DFT results

Zr substituting for Ti in Co2TiO4 (space group Imma) (1 in 4) was studied in r²SCAN (remark: not the ground state), where its substitutional energy equals -0.45 eV.
A Be-on-B substitution in In3BN4 (space group P-43m) (1 in every 8 substituted) was studied in PET-OMat-S+D3(BJ) (machine-learned potential), where its substitutional energy equals 0.25 eV.
Within HSE06, a neutral Sc monovacancy in Sc2LaO4 (space group Fd-3m) (56 atoms per supercell) is found to have an average DOS within approximately ±0.4 eV of the Fermi level of 0.258 states/eV per atom.
Within LDA, the (100) surface of Al3As2Sb (space group Pmn21) (12.4 Å film) is found to have an E_surf of 0.80 J/m^2.
ScMg7 (space group Fm-3m) was studied in optB88-vdW, where its average DOS within approximately ±0.4 eV of the Fermi level equals 0.713 states/eV per atom.
An Ir-on-Ti substitution in NiAs-type TiSe (1 in every 18 substituted) was studied in r²SCAN (remark: doubtful: the cells may differ in a second way, such as a distortion that only some of them made, so their differences needn't come from the stated change), where its average DOS within approximately ±0.4 eV of the Fermi level equals 0.728 states/eV per atom.
ordered Ga0.25Al0.75As0.25P0.25Sb0.5 (space group Cm) was studied in LDA, where its longitudinal wave speed cL in a polycrystal equals 5.270 km s⁻¹, its aggregate shear-wave velocity VS equals 3.014 km s⁻¹ and its θD from the mean sound velocity equals 343.2 K.
Within LDA, In2Ca (space group P63/mmc) is found to have an average DOS within approximately ±0.4 eV of the Fermi level of 0.169 states/eV per atom.
The (010) surface of Ag2TlAsS4 (space group I222) (16.9 Å film) was studied in WC (remark: doubtful: the cells may differ in a second way, such as a distortion that only some of them made, so their differences needn't come from the stated change), where its ionization energy equals 5.09 eV.
Within HSE06, the (101) surface plane of Ni5ZrSc4 (space group P4/mmm) (12.2 Å thick film) is found to have a work function Φ of 3.73 eV.
Within DD-r2SCANH, ordered WSe0.5Te1.5 (space group P-3m1) is found to have a calculated largest Eg near the Fermi energy of 0.901 eV and a calculated occupied-unoccupied gap of 0.901 eV.
Within PBEsol, TaLa2N3O (space group Immm) is found to have a θD from the mean sound velocity of 458.9 K.
Within r2SCAN+rVV10, Ta substituting for Zr (next to 4 Mo and 9 Zr) in Zr5Mo (space group P4/mmm) (1 in 20) is found to have a substitutional energy of -0.10 eV.
A neutral O monovacancy (site 4 of 4) in CuPdP2O7 (space group C2) (33-atom simulation cell, with respect to the elemental phases) was studied in HSE06 (remark: not the ground state; doubtful: it includes the strain energy of another functional's geometry), where its E_f equals 3.41 eV.
Within HSE06, a neutral Ag-on-Bi antisite (site 2 of 2) in Bi2AgPtO6 (space group R3) (30 atoms per supercell) (remark: doubtful: the average over energy may be far from the value at the Fermi level itself, and can even change the other way) is found to have an average DOS within approximately ±0.4 eV of the Fermi level of 0.112 states/eV per atom.
Within PBEsol, the (100) surface plane of NiFeCaSi2 (space group I-4m2) (9.7 Å thick film) is found to have a work function Φ of 4.07 eV.
Within GAM, InZnAgPd (space group F-43m) is found to have an enthalpy of formation of -0.30 eV per atom.
Within PBEsol, a neutral P monovacancy (site 6 of 8) in ordered In0.125Ga0.25Al0.625P (space group Pm) (32 atoms per supercell) (remark: doubtful: the moment doesn't fit the electron count, so bands are partly filled on this k-mesh) is found to have a net magnetic moment of the simulation cell (spin only) of 0.778 μB and a largest on-site spin moment of 0.065 μB.
Within r2SCAN+D4, a sheet of SbS2 (space group C2/m) (1 layer) is found to have an ionization energy of 4.97 eV.
Within r²SCAN, ordered Sc0.25Ga0.5Al0.25N (space group Cmmm) is found to have a lattice constant a of 6.021 Å, a lattice parameter b of 8.461 Å and a c-axis length of 3.018 Å.
Within HSE06, a Sn-on-Sb substitution in ordered In0.5Al0.5P0.5Sb0.5 (space group P2221) (1 in every 8 substituted) is found to have a calculated largest Eg near the Fermi energy of 0.560 eV and a calculated occupied-unoccupied gap of 0.000 eV.
Within PBEsol, a film, in (0001) orientation, of Li (approximately 15 Å thick, with Mn on the outermost Li sites) is found to have a work function Φ of 3.70 eV.
Within r²SCAN, a vanadium-on-W substitution in WBa2O5 (space group Pnma) (1 in every 4 substituted) is found to have a lattice constant a of 7.433 Å, a lattice parameter b of 5.755 Å, a c-axis length of 11.43 Å, a ⟨d⟩ from the doped site to its 6 NNs of 1.951 Å and a ΔV/V (per-atom volumes) of -0.408 %.
Within PBEsol, a Sn-on-Mo substitution in β-MoB2 (space group R-3m) (1 in every 8 substituted) is found to have an average DOS within approximately ±0.4 eV of the Fermi level of 0.254 states/eV per atom.
Within r²SCAN, Cu substituting for Pd in Pd2Sn4Sb (space group R-3m) (1 in 8) is found to have a lattice constant a of 4.496 Å, a c-axis length of 28.84 Å, a ⟨d⟩ from the doped site to its 8 NNs of 2.788 Å and a ΔV/V (per-atom volumes) of -0.323 %.
Within PET-OMat-S (machine-learned potential), PtRh2 (space group Pnma) is found to have a cell volume per atom of 14.5 A^3/atom.
The (001) surface plane of PtScMg (space group Pnma) (12.4 Å thick film) was studied in PBEsol, where its work function Φ equals 3.45 eV.
Within HSE12, the (010) surface plane of ordered In0.2Ga0.6Al0.2P (space group Cm) (3.9 Å thick film) (remark: doubtful: it includes the strain energy of another functional's geometry) is found to have an E_surf of 0.66 J/m^2.
A neutral Fe vacancy in Fe2Pt (space group Fd-3m) (24-atom cell, Pt-rich) was studied in PET-OMat-S (machine-learned potential), where its E_f equals 0.38 eV.
Within r²SCAN, a neutral Sc-on-In antisite in InSc (space group P4/mmm) (32 atoms per supercell) is found to have an average DOS within approximately ±0.4 eV of the Fermi level of 0.868 states/eV per atom.
InHg2RbTe4 (space group I222) was studied in r2SCAN+D3(BJ)+SOC, where its cell volume per atom equals 37.9 A^3/atom.
In substituting for Ti (next to 10 Pd and 4 Ti) in Ti3Pd5 (space group P4/mmm) (1 in 12) was studied in PBEsol, where its substitutional energy equals 0.72 eV.